First-principles data

Calculations on W substituting for Ti at the coincidence interface of C54 TiSi2(001) with Ru(0001) (one solute atom per 0.79 nm², matched at 1:3 surface cells, rotated by 29.9°, Ru strained by 2% and 1.4%, with a the shortest axis and c the longest) with RPBE (remark: not checked against measurements; an idealized interface, with no sites tried inside the Ru) yield a segregation energy from a substitutional site in bulk TiSi2 (negative if bound) (most stable site) of 0.09 eV. Calculations on Ta in place of Ti at the coincidence-lattice heterointerface of C54 TiSi$_2$(001) and Si-terminated 3C-SiC(111) (substitutional on Ti, 1.2 Å off the interface plane, area per solute 0.59 nm², surface cells matched 3:7, θ = 10.7°, ε(SiC) = 1.6% and 1%, a < b < c convention) with r2SCAN (remark: not checked against measurements; an idealized interface, with no sites tried inside the SiC) yield a segregation energy from a substitutional site in bulk TiSi2 (negative if bound) of 0.34 eV. With r2SCAN+rVV10, we obtain for W in place of Si at the coincidence-lattice heterointerface of C54 TiSi$_2$(001) and a graphene bilayer (coverage one atom per 0.59 nm², 1:4 matching of surface cells, rotation 0.1°, graphene strain -2.8% and -3.4%, lattice setting a ≤ b ≤ c) (remark: not checked against measurements; an idealized interface, with no sites tried inside the graphene) a segregation energy from a substitutional site in bulk TiSi2 (negative if bound) (most stable site) of -1.75 eV. Calculations on Sn substituting for Si at the (131) twin boundary in C54 TiSi2 (one solute atom per 0.73 nm², with a the shortest axis and c the longest) with r2SCAN (remark: not checked against measurements) yield a segregation energy from a substitutional site in bulk TiSi2 (negative if bound) (most stable site) of -0.11 eV. With RPBE, we obtain for P_Si at the coincidence-site interface between C54 TiSi$_2$(001) and bcc-Ta(110) (one solute per 1.18 nm² of interface, 6:15 commensurate surface cells, twist angle 10.7°, in-plane strains of 1.6% and 0.2% in Ta, axes chosen so that a < b < c) (remark: not checked against measurements; an idealized interface, with no sites tried inside the Ta) a segregation energy from a substitutional site in bulk TiSi2 (negative if bound) (most stable site) of -0.28 eV.